When an O atom (bonded to 1 In and 2 Ga; 3.01 Å from the defect) at an O vacancy (charge 0; the missing O was bonded to 1 In, 2 Ga and 1 Zn; nearest metals In at 1.6 Å, Ga at 1.6 Å, Ga at 2.7 Å, Zn at 3.1 Å and Ga at 3.2 Å) in a-InGaZnO (In:Ga:Zn = 3:2:1) is calculated with HSE06 on r2SCAN geometries (remark: such values missed their lab check; a learned potential made the glass; the structure isn't a minimum in HSE06), the ¹⁷O quadrupolar coupling constant C_Q is -3.67 MHz.
When an O atom (bonded to 2 In and 1 Ga; 2.71 Å from the defect) at an O vacancy holding one H (charge -1; as H on metal; the missing O was bonded to 3 In and 1 Ga; nearest metals Ga at 1.8 Å, In at 2.2 Å, In at 2.4 Å, In at 2.7 Å and Ga at 2.8 Å) in a-InGaO (In:Ga = 1:2) is calculated with LAK on r2SCAN geometries (remark: such values missed their lab check; a learned potential made the glass; metals trap two of the electrons, and in HSE06 such forms are almost never as stable as charge +1; includes a lasting rearrangement of the glass), the ¹⁷O quadrupolar coupling constant C_Q is 4.84 MHz.
When an O atom (of a hydroxyl; neighbours In at 2.19 Å (which has 6 O), In at 2.27 Å (6 O), In at 2.29 Å (5 O); H at 0.973 Å; 0.97 Å from the defect) at interstitial H (charge -1; as a hydroxyl; nearest metals In at 2.6 Å, In at 2.7 Å, In at 2.7 Å, In at 2.9 Å and In at 3.5 Å) in In$_{2}$O$_{3}$ in the amorphous state is calculated with HSE06 on r2SCAN geometries (remark: such values missed their lab check; a learned potential made the glass; it may ionize in a larger cell; metals trap two of the electrons, and in HSE06 such forms are almost never as stable as charge +1; includes a lasting rearrangement of the glass), the ¹⁷O quadrupolar coupling constant C_Q is -5.63 MHz and the asymmetry parameter η of the electric field gradient tensor is 0.19.
We ran LAK on r2SCAN geometries on an O atom (bonded to 3 In and 1 Ga at 1.84 to 2.26 Å) in a-InGaO (In:Ga = 2:1) (defect-free quenched configuration #3) (remark: such values missed their lab check; a learned potential made the glass) and found that its ¹⁷O quadrupolar coupling constant C_Q is 2.37 MHz.
When an O atom (bonded to 2 Ga and 1 Zn; 2.73 Å from the defect) at an O vacancy holding one H (charge +1; as H on metal; the missing O was bonded to 2 Ga and 1 Zn; nearest metals Ga at 1.8 Å, Zn at 2.1 Å, Ga at 2.7 Å, Ga at 3.6 Å and Ga at 3.6 Å) in amorphous Ga-Zn oxide (Ga:Zn = 2:1) is calculated with LAK on r2SCAN geometries (remark: such values missed their lab check; a learned potential made the glass), the ¹⁷O quadrupolar coupling constant C_Q is 5.02 MHz.
We ran LAK on r2SCAN geometries on an O atom (bonded to 1 In and 2 Ga; 2.65 Å from the defect) at an O vacancy (charge +2; the missing O was bonded to 1 In, 1 Ga and 1 Zn; nearest metals Zn at 2.3 Å, In at 2.4 Å, Ga at 2.6 Å, In at 3.0 Å and In at 3.2 Å) in amorphous In-Ga-Zn oxide (In:Ga:Zn = 2:3:1) (remark: such values missed their lab check; a learned potential made the glass; includes a lasting rearrangement of the glass; the sign means little, as η is near 1) and found that its ¹⁷O quadrupolar coupling constant C_Q is 4.16 MHz.
We ran LAK on r2SCAN geometries on an O atom (bonded to 1 In, 1 Ga and 1 Zn; 2.91 Å from the defect) at an O vacancy holding one H (charge -1; as H on metal; the missing O was bonded to 1 In, 1 Ga and 1 Zn; nearest metals Ga at 1.7 Å, In at 2.2 Å, Zn at 2.4 Å, Zn at 3.1 Å and Zn at 3.2 Å) in amorphous In-Ga-Zn oxide (In:Ga:Zn = 1:1:2) (remark: such values missed their lab check; a learned potential made the glass; it may ionize in a larger cell; metals trap two of the electrons, and in HSE06 such forms are almost never as stable as charge +1) and found that its ¹⁷O quadrupolar coupling constant C_Q is 5.12 MHz.
When an O atom (bonded to 1 In and 2 Ga at 1.87 to 2.10 Å) in a-InGaO (In:Ga = 1:5) (defect-free quenched configuration #5) is calculated with LAK on r2SCAN geometries (remark: such values missed their lab check; a learned potential made the glass), the ¹⁷O quadrupolar coupling constant C_Q is 4.74 MHz.
When an O atom (bonded to 2 In and 1 Ga; to 3 In and 1 Ga without the defect; 2.38 Å from the defect) at interstitial H (charge +1; as a hydroxyl; nearest metals In at 2.5 Å, In at 2.6 Å, In at 2.7 Å, Ga at 2.7 Å and Zn at 3.0 Å) in a-InGaZnO (In:Ga:Zn = 5:1:6) is calculated with HSE06 on r2SCAN geometries (remark: such values missed their lab check; a learned potential made the glass; the sign means little, as η is near 1), the ¹⁷O quadrupolar coupling constant C_Q is 4.38 MHz.
We ran r²SCAN on an O atom (bonded to 1 In and 2 Ga; 2.80 Å from the defect) at an O vacancy with one H 3.4 Å away (charge -1; as H on metal; the missing O was bonded to 2 In, 1 Ga and 1 Zn; the metals nearest to the vacant site are In at 1.9 Å, In at 1.9 Å, In at 2.5 Å, Zn at 2.5 Å and Ga at 3.3 Å) in a-InGaZnO (In:Ga:Zn = 3:1:1) (remark: such values missed their lab check; a learned potential made the glass; metals trap two of the electrons, and in HSE06 such forms are almost never as stable as charge +1) and found that its ¹⁷O quadrupolar coupling constant C_Q is 4.63 MHz and its asymmetry parameter η of the electric field gradient tensor is 0.44.
When an O atom (bonded to 3 In and 1 Ga; 3.46 Å from the defect) at interstitial H (charge -1; as a hydroxyl; nearest metals In at 2.5 Å, In at 2.6 Å, In at 2.8 Å, In at 3.0 Å and In at 3.3 Å) in a-InGaO (In:Ga = 3:1) is calculated with HSE06 on r2SCAN geometries (remark: such values missed their lab check; a learned potential made the glass; it may ionize in a larger cell; metals trap two of the electrons, and in HSE06 such forms are almost never as stable as charge +1), the ¹⁷O quadrupolar coupling constant C_Q is 1.86 MHz.
We ran LAK on r2SCAN geometries on an O atom (bonded to 2 In and 2 Zn; to 1 In and 3 Zn without the defect; 3.99 Å from the defect) at interstitial H (charge +1; as a hydroxyl; nearest metals In at 2.6 Å, In at 2.6 Å, In at 2.9 Å, In at 3.4 Å and In at 3.5 Å) in a-InZnO (In:Zn = 2:1) (remark: such values missed their lab check; a learned potential made the glass) and found that its ¹⁷O quadrupolar coupling constant C_Q is 1.90 MHz.
When an O atom (bonded to 3 In and 1 Ga; 3.04 Å from the defect) at an O vacancy (charge +2; the missing O was bonded to 2 In and 1 Ga; nearest metals In at 2.0 Å, In at 2.3 Å, Ga at 2.5 Å, In at 3.1 Å and In at 3.4 Å) in a-InGaZnO (In:Ga:Zn = 2:1:1) is calculated with LAK on r2SCAN geometries (remark: such values missed their lab check; a learned potential made the glass; includes a lasting rearrangement of the glass), the ¹⁷O quadrupolar coupling constant C_Q is 1.81 MHz.
When an O atom (bonded to 3 Ga; 2.38 Å from the defect) at interstitial H (charge -1; as H on metal; nearest metals Ga at 1.6 Å, Ga at 1.6 Å, Ga at 2.9 Å, Ga at 3.0 Å and Ga at 3.3 Å) in a-GaZnO (Ga:Zn = 5:1) is calculated with HSE06 on r2SCAN geometries (remark: such values missed their lab check; a learned potential made the glass; usually not the lowest form at this charge), the ¹⁷O quadrupolar coupling constant C_Q is 5.76 MHz.
When an O atom (bonded to 2 In and 2 Zn; 3.55 Å from the defect) at an O vacancy (charge +2; the missing O was bonded to 2 In and 2 Zn; nearest metals In at 2.4 Å, In at 2.4 Å, Zn at 2.5 Å, Zn at 2.5 Å and Zn at 2.8 Å) in a-InZnO (In:Zn = 1:2) is calculated with LAK on r2SCAN geometries (remark: such values missed their lab check; a learned potential made the glass; includes a lasting rearrangement of the glass), the ¹⁷O quadrupolar coupling constant C_Q is -2.22 MHz.
We ran LAK on r2SCAN geometries on an O atom (bonded to 1 In and 2 Ga; 2.90 Å from the defect) at an O vacancy (charge +2; the missing O was bonded to 1 In and 2 Ga; nearest metals Ga at 2.1 Å, In at 2.1 Å, Ga at 2.6 Å, Ga at 3.0 Å and In at 3.5 Å) in a-InGaZnO (In:Ga:Zn = 1:4:1) (remark: such values missed their lab check; a learned potential made the glass) and found that its ¹⁷O quadrupolar coupling constant C_Q is 4.90 MHz.
When an O atom (bonded to 1 In and 2 Ga; 2.69 Å from the defect) at interstitial H (charge -1; as H on metal; nearest metals Ga at 1.7 Å, In at 1.8 Å, Zn at 3.0 Å, In at 3.0 Å and Zn at 3.1 Å) in a-InGaZnO (In:Ga:Zn = 2:1:2) is calculated with r²SCAN (remark: such values missed their lab check; a learned potential made the glass; usually not the lowest form at this charge; includes a lasting rearrangement of the glass), the ¹⁷O quadrupolar coupling constant C_Q is 5.20 MHz and the asymmetry parameter η of the electric field gradient tensor is 0.46.
We ran r²SCAN on an O atom (neighbours Ga at 1.87 Å (which has 4 O), Zn at 2.08 Å (4 O), In at 2.18 Å (6 O), In at 2.40 Å (6 O); 2.6 Å from the defect) at an O vacancy (charge +2; the missing O was bonded to 1 In and 2 Ga; nearest metals In at 2.4 Å, Ga at 2.4 Å, Zn at 2.7 Å, Zn at 2.8 Å and Zn at 3.0 Å) in a-InGaZnO (In:Ga:Zn = 1:2:1) (remark: such values missed their lab check; a learned potential made the glass) and found that its ¹⁷O quadrupolar coupling constant C_Q is -3.26 MHz and its asymmetry parameter η of the electric field gradient tensor is 0.82.
When an O atom (bonded to 2 In and 1 Zn; 2.70 Å from the defect) at an O vacancy holding two H (charge 0; as two H on metals; the missing O was bonded to 2 In and 2 Zn; nearest metals Zn at 2.0 Å, In at 2.1 Å, Zn at 2.5 Å, In at 2.7 Å and In at 3.4 Å) in a-InZnO (In:Zn = 1:1) is calculated with r²SCAN (remark: such values missed their lab check; a learned potential made the glass; the structure isn't a minimum in HSE06), the ¹⁷O quadrupolar coupling constant C_Q is 3.89 MHz and the asymmetry parameter η of the electric field gradient tensor is 0.43.
When an O atom (bonded to 3 In and 1 Zn; 2.60 Å from the defect) at an O vacancy with one H 3.7 Å away (charge +1; as H on metal; the missing O was bonded to 3 In and 1 Zn; the metals nearest to the vacant site are Zn at 1.6 Å, In at 2.1 Å, In at 2.6 Å, Zn at 3.0 Å and In at 3.0 Å) in a-InGaZnO (In:Ga:Zn = 5:1:3) is calculated with HSE06 on r2SCAN geometries (remark: such values missed their lab check; a learned potential made the glass), the ¹⁷O quadrupolar coupling constant C_Q is 2.35 MHz.
When an O atom (bonded to 4 Ga at 1.96 to 2.06 Å) in Ga$_{2}$O$_{3}$ in the amorphous state (defect-free quenched configuration #6) is calculated with LAK on r2SCAN geometries (remark: such values missed their lab check; a learned potential made the glass), the ¹⁷O quadrupolar coupling constant C_Q is -1.77 MHz.
When an O atom (bonded to 2 In and 1 Ga; 3.28 Å from the defect) at an O vacancy with one H 2.6 Å away (charge -1; as H on metal; the missing O was bonded to 2 In and 1 Ga; the metals nearest to the vacant site are Ga at 1.6 Å, In at 1.9 Å, In at 2.0 Å, Ga at 3.6 Å and In at 3.7 Å) in a-InGaO (In:Ga = 1:1) is calculated with r²SCAN (remark: such values missed their lab check; a learned potential made the glass; metals trap two of the electrons, and in HSE06 such forms are almost never as stable as charge +1), the ¹⁷O quadrupolar coupling constant C_Q is 4.26 MHz and the asymmetry parameter η of the electric field gradient tensor is 0.79.
When an O atom (bonded to 1 In and 3 Zn; 2.62 Å from the defect) at an O vacancy holding two H (charge +2; as one H on metal and a hydroxyl; the missing O was bonded to 3 In and 1 Zn; nearest metals In at 2.1 Å, In at 2.1 Å, Zn at 2.5 Å, In at 2.6 Å and Zn at 3.2 Å) in amorphous In-Ga-Zn oxide (In:Ga:Zn = 2:1:3) is calculated with r²SCAN (remark: such values missed their lab check; a learned potential made the glass), the ¹⁷O quadrupolar coupling constant C_Q is 2.59 MHz and the asymmetry parameter η of the electric field gradient tensor is 0.58.
We ran LAK on r2SCAN geometries on an O atom (bonded to 1 Ga and 2 Zn; 3.35 Å from the defect) at an O vacancy holding one H (charge +1; as H on metal; the missing O was bonded to 4 Zn; nearest metals Zn at 1.7 Å, Zn at 2.0 Å, Zn at 2.2 Å, Zn at 2.7 Å and Zn at 3.2 Å) in a-GaZnO (Ga:Zn = 1:2) (remark: such values missed their lab check; a learned potential made the glass) and found that its ¹⁷O quadrupolar coupling constant C_Q is 4.91 MHz.
We ran r²SCAN on an O atom (bonded to 4 Zn; 3.61 Å from the defect) at interstitial H (charge -1; as a hydroxyl; nearest metals Zn at 2.3 Å, Zn at 2.5 Å, Zn at 2.5 Å, Zn at 2.6 Å and Ga at 2.9 Å) in a-InGaZnO (In:Ga:Zn = 1:1:4) (remark: such values missed their lab check; a learned potential made the glass; it may ionize in a larger cell; metals trap two of the electrons, and in HSE06 such forms are almost never as stable as charge +1; includes a lasting rearrangement of the glass) and found that its ¹⁷O quadrupolar coupling constant C_Q is -1.60 MHz and its asymmetry parameter η of the electric field gradient tensor is 0.31.
We ran HSE06 on r2SCAN geometries on an O atom (bonded to 3 Ga; 3.62 Å from the defect) at an O vacancy holding one H (charge -1; as H on metal; the missing O was bonded to 1 In and 2 Ga; nearest metals Ga at 1.7 Å, Ga at 1.8 Å, In at 2.4 Å, Zn at 2.8 Å and Zn at 3.2 Å) in InGaZnO$_{4}$ in the amorphous state (remark: such values missed their lab check; a learned potential made the glass; metals trap two of the electrons, and in HSE06 such forms are almost never as stable as charge +1) and found that its ¹⁷O quadrupolar coupling constant C_Q is 5.27 MHz.
When an O atom (neighbours Zn at 1.93 Å (which has 3 O), Zn at 1.97 Å (4 O), Zn at 2.01 Å (4 O), Zn at 2.02 Å (4 O); 2.79 Å from the defect) at an O vacancy (charge 0; the missing O was bonded to 5 Zn; nearest metals Zn at 1.9 Å, Zn at 2.0 Å, Zn at 2.1 Å, Zn at 2.4 Å and Zn at 2.6 Å) in a-GaZnO (Ga:Zn = 1:5) is calculated with HSE06 on r2SCAN geometries (remark: such values missed their lab check; a learned potential made the glass), the ¹⁷O quadrupolar coupling constant C_Q is -3.42 MHz and the asymmetry parameter η of the electric field gradient tensor is 0.72.
When an O atom (bonded to 2 In and 1 Zn at 1.95 to 2.06 Å) in a-InZnO (In:Zn = 1:5) (defect-free quenched configuration #3) is calculated with LAK on r2SCAN geometries (remark: such values missed their lab check; a learned potential made the glass), the ¹⁷O quadrupolar coupling constant C_Q is 4.99 MHz.
We ran r²SCAN on an O atom (bonded to 2 In and 2 Zn; 3.42 Å from the defect) at an O vacancy with one H 3.5 Å away (charge -1; as H on metal; the missing O was bonded to 1 In and 3 Zn; the metals nearest to the vacant site are Zn at 1.5 Å, Zn at 2.0 Å, Zn at 2.1 Å, In at 2.1 Å and In at 3.5 Å) in a-InZnO (In:Zn = 1:3) (remark: such values missed their lab check; a learned potential made the glass; it may ionize in a larger cell; metals trap two of the electrons, and in HSE06 such forms are almost never as stable as charge +1) and found that its ¹⁷O quadrupolar coupling constant C_Q is 1.56 MHz and its asymmetry parameter η of the electric field gradient tensor is 0.85.
We ran LAK on r2SCAN geometries on an O atom (bonded to 3 In; to 4 In without the defect; 3.30 Å from the defect) at an O vacancy (charge +2; the missing O was bonded to 2 In and 1 Zn; nearest metals Zn at 2.1 Å, In at 2.5 Å, In at 2.5 Å, Zn at 2.6 Å and In at 3.4 Å) in amorphous In-Zn oxide (In:Zn = 5:1) (remark: such values missed their lab check; a learned potential made the glass) and found that its ¹⁷O quadrupolar coupling constant C_Q is 5.43 MHz.
We ran HSE06 on r2SCAN geometries on an O atom (bonded to 3 In and 1 Zn; 3.17 Å from the defect) at interstitial H (charge -1; as a hydroxyl; nearest metals In at 2.3 Å, Zn at 2.4 Å, In at 2.5 Å, In at 2.7 Å and In at 2.9 Å) in amorphous In-Ga-Zn oxide (In:Ga:Zn = 10:1:1) (remark: such values missed their lab check; a learned potential made the glass; it may ionize in a larger cell; metals trap two of the electrons, and in HSE06 such forms are almost never as stable as charge +1; includes a lasting rearrangement of the glass) and found that its ¹⁷O quadrupolar coupling constant C_Q is 3.45 MHz.
When an O atom (bonded to 3 In and 1 Ga; 3.50 Å from the defect) at an O vacancy (charge +2; the missing O was bonded to 3 In and 2 Zn; nearest metals In at 2.3 Å, Zn at 2.5 Å, In at 2.5 Å, Zn at 2.5 Å and In at 2.6 Å) in a-InGaZnO (In:Ga:Zn = 4:1:1) is calculated with r²SCAN (remark: such values missed their lab check; a learned potential made the glass; includes a lasting rearrangement of the glass), the ¹⁷O quadrupolar coupling constant C_Q is -1.94 MHz and the asymmetry parameter η of the electric field gradient tensor is 0.35.